binary-encounter-Bethe (BEB) theory on G0W0 levels//ωB97X-D3(BJ) run on gaseous TaClBr3, name: tribromochlorotantalum (remark: not checked against measurements) finished: maximum total EI cross section = 20.8 Å², energy of the electron-impact ionisation cross-section maximum = 62 eV